Calculated properties

the aqueous cleavage of the Si-O bond of Si(OH)3-OSi(OH)3 (a cluster model of SiO2) by F⁻, 2 further explicit waters, etchant at 1 mol/L, associative path / ωB97M-V/SMD//B3LYP-D4 (remark: this method missed its lab check) / ΔE_elec of the reactant complex vs. separated reactants: -93.9 kJ/mol / electronic energy of transition state 1 (silicon–fluorine bond formation) referenced to the infinitely separated reactants: -63.1 kJ/mol / electronic energy of the intermediate adduct with respect to the isolated reactants: -87.0 kJ/mol / electronic energy of the second saddle point (Si-O breaking) relative to the separated-reactant asymptote: -41.5 kJ/mol / E_el(product complex) − E_el(separated reactants): -63.1 kJ/mol
gaseous GaMe2(SiCl3), name: dimethyl(trichlorosilyl)gallium / binary-encounter-Bethe (BEB) theory on Hartree-Fock orbitals with an ωB97M-V threshold (remark: not checked against measurements) / maximum total EI cross section: 20.4 Å² / incident electron energy at maximum ionization cross section: 72 eV